Computed values

## PdNi₂Al₃ [P4/mmm]
r²SCAN results
unit-cell parameter a: 2.905 angstrom
lattice parameter c: 8.942 angstrom
crystallographic density Dx: 6.707 g/cm3
average nearest-neighbor distance: 2.514 angstrom

## InGaAl₂N₄ [R3m]
r²SCAN results
unit-cell parameter a: 3.217 angstrom
lattice parameter c: 31.87 angstrom
crystallographic density Dx: 5.135 g/cm3
average nearest-neighbor distance: 1.923 angstrom
minimum distance from Ga to its nearest neighbors: 1.917 angstrom
first-shell Ga bond distance (max.): 1.971 angstrom

## Cd5Se2Te3 [R3m]
r²SCAN results
unit-cell parameter a: 4.520 angstrom
lattice parameter c: 55.28 angstrom
crystallographic density Dx: 5.617 g/cm3
average nearest-neighbor distance: 2.739 angstrom

## Au2Al2Se3Te [C2]
r²SCAN results
unit-cell parameter a: 12.64 angstrom
b: 6.029 angstrom
lattice parameter c: 6.092 angstrom
crystallographic density Dx: 6.557 g/cm3
average nearest-neighbor distance: 2.464 angstrom
cell angle beta (conventional cell): 117.6 °